Q: What does PBEsol (partly with r²SCAN force constants) + T-matrix and Boltzmann transport give for Se_C in 3C-CSi (defects of charge +2 at 1 × 10²⁰ cm⁻³, no scattering by free electrons or holes) (remark: the same calculation in r2SCAN missed its lab check on dopants that give free carriers; the defect's scattering is probably a little low)?
A: The mean phonon relaxation rate due to defect scattering at 2 THz is 0.67 ns⁻¹, the mean phonon relaxation rate due to defect scattering at 3 THz is 5.8 ns⁻¹, the mean phonon relaxation rate due to defect scattering at 4 THz is 59 ns⁻¹, the mean phonon relaxation rate due to defect scattering at 6 THz is 160 ns⁻¹, the mean phonon relaxation rate due to defect scattering at 8 THz is 110 ns⁻¹ and the mean phonon relaxation rate due to defect scattering at 12 THz is 110 ns⁻¹.